Computed values

- F5 K4 Na1 (space group R-3m, rhombohedral): DFT-r2SCAN electron density of states mass 0.55 m_e, effective density of conduction states at 300 K 1e+19 per cm³, distance to the next conduction band 0.55 eV, hole density of states mass 24 m_e, effective density of valence states at 300 K 2.9e+21 per cm³, distance to the next valence band 0.01 eV
- P3 Pd2 Sr1 (space group P21/c, monoclinic): DFT-r2SCAN electron density of states mass 1.5 m_e, effective density of conduction states at 300 K 4.5e+19 per cm³, distance to the next conduction band 0.00 eV, hole mass 0.42 m_e, hole density of states mass 1.4 m_e, effective density of valence states at 300 K 4.1e+19 per cm³
- K2ZrTeO6 (space group Fm-3m): DFT-r2SCAN electron density of states mass 0.86 m_e, effective density of conduction states at 300 K 2e+19 per cm³, distance to the next conduction band 1.88 eV, hole mass 2.0 m_e, hole density of states mass 7.7 m_e, effective density of valence states at 300 K 5.4e+20 per cm³
- Cl6 Tl2 U1 (space group P21/c, monoclinic): r2SCAN+U electron density of states mass 20 m_e, effective density of conduction states at 300 K 2.3e+21 per cm³, distance to the next conduction band of its spin 0.00 eV, distance to the conduction bottom of the other spin 0.88 eV, hole mass 25 m_e, hole density of states mass 7.2 m_e
- La2GeS5 (space group P21/c): r2SCAN+rVV10 electron density of states mass 3.6 m_e, effective density of conduction states at 300 K 1.7e+20 per cm³, distance to the next conduction band 0.00 eV, hole mass 1.7 m_e, hole density of states mass 2.2 m_e, effective density of valence states at 300 K 8e+19 per cm³
- C12H12BrPS (space group P-1, triclinic): r2SCAN+rVV10 electron density of states mass 5.6 m_e, effective density of conduction states at 300 K 3.3e+20 per cm³, distance to the next conduction band 0.15 eV, hole mass 8.2 m_e, hole density of states mass 7.3 m_e, effective density of valence states at 300 K 4.9e+20 per cm³
- K1 Li1 O3 Zn2 (space group P42/mnm, tetragonal): DFT-r2SCAN electron density of states mass 0.36 m_e, effective density of conduction states at 300 K 5.4e+18 per cm³, distance to the next conduction band 1.27 eV, hole mass 3.9 m_e, hole density of states mass 6.5 m_e, effective density of valence states at 300 K 4.1e+20 per cm³
- Ba1 Cr2 K2 O8 (space group R-3m, rhombohedral): DFT-r2SCAN electron density of states mass 7.9 m_e, effective density of conduction states at 300 K 5.5e+20 per cm³, distance to the next conduction band 0.11 eV, hole mass 3.6 m_e, hole density of states mass 4.9 m_e, effective density of valence states at 300 K 2.7e+20 per cm³
- Ca2MgFeSi4O12 (space group C2): r2SCAN+U electron density of states mass 3.6 m_e, effective density of conduction states at 300 K 1.7e+20 per cm³, distance to the next conduction band of its spin 0.00 eV, hole density of states mass 24 m_e, effective density of valence states at 300 K 3e+21 per cm³, distance to the next valence band of its spin 1.37 eV
- B1 Gd3 O3 S3 (space group P-1, triclinic): DFT-r2SCAN electron density of states mass 1.3 m_e, effective density of conduction states at 300 K 3.7e+19 per cm³, distance to the next conduction band of its spin 0.55 eV, hole mass 1.1 m_e, hole density of states mass 1.1 m_e, effective density of valence states at 300 K 3.1e+19 per cm³
- F10 Mn4 Zn1 (space group R-3m, rhombohedral): r2SCAN+U electron density of states mass 0.56 m_e, effective density of conduction states at 300 K 1.1e+19 per cm³, distance to the next conduction band of its spin 0.76 eV, hole mass 9.6 m_e, hole density of states mass 14 m_e, effective density of valence states at 300 K 1.3e+21 per cm³
- O8 Pa1 V2 Y1 (space group I-4m2, tetragonal): DFT-r2SCAN electron density of states mass 5.9 m_e, effective density of conduction states at 300 K 3.6e+20 per cm³, distance to the next conduction band of its spin 0.18 eV, distance to the conduction bottom of the other spin 0.06 eV, hole mass 3.3 m_e, hole density of states mass 5.8 m_e